{"formula": "low-density a-InGaZnO4 (ρ = 5.24 g/cm³)", "case": "O atom (bonded to 2 In and 1 Ga; to 3 In and 1 Ga without the defect; 3.05 Å from the defect) at an O vacancy (charge 0; the missing O was bonded to 1 In, 2 Ga and 1 Zn; nearest metals Zn at 1.7 Å, Ga at 1.8 Å, Ga at 1.9 Å, In at 2.5 Å and Zn at 3.7 Å)", "xc": "LAK on r2SCAN geometries", "remark": "such values missed their lab check; a learned potential made the glass; the sign means little, as η is near 1", "¹⁷O quadrupole coupling C_Q (eQV_zz/h) [MHz]": 4.07}